crystal & symmetry & case & functional & average DOS within approximately ±0.4 eV of the Fermi level [states/eV per atom] & spin polarisation near the Fermi level [%] & net μ_spin per cell [Bohr magnetons] & maximum spin magnetic moment on a single atom [Bohr magnetons] \\
\hline
MnFe2Co3Ni6 & P2/m, #10 & Ag-on-Fe substitution, 1 of 4 replaced & PBEsol & 1.174 & -19.49 & 28.63 & 2.737 \\